First-principles data

MgCd2S2Se(1 0 0) [Imm2, #44], 6.2 Å thick film by GGA-PBEsol -> E_surf 0.49 J m-2
CaP4(0 1 0) [P2_1/c, #14], 10.3 Å thick film by DFT-LDA (remark: doubtful: it includes the strain energy of another functional's geometry) -> E_surf 0.93 J m-2
Ba3CaMg [Cmcm], (001) surface, 9.3 Å film by HSEsol (remark: doubtful: it includes the strain energy of another functional's geometry) -> E_surf 0.36 J m-2
NbRh(0 1 0) [P2_1/m, #11], 11.4 Å thick film by optPBE-vdW (remark: doubtful: it includes the strain energy of another functional's geometry) -> E_surf 2.35 J m-2